DFT results

| Crystal | Symmetry | System | Functional | Remark | Surface energy [J/m²] |
|---|---|---|---|---|---|
| Ca₄AsSbO | I4mm | (100)-oriented surface, 6.8 Å film | SevenNet-0+D3(BJ) (machine-learned potential) | - | 0.89 |
| B₂Te₅ | I4/m | (100)-oriented surface, 16.0 Å film | DFT (PBEsol) | doubtful: it includes the strain energy of another functional's geometry | 0.26 |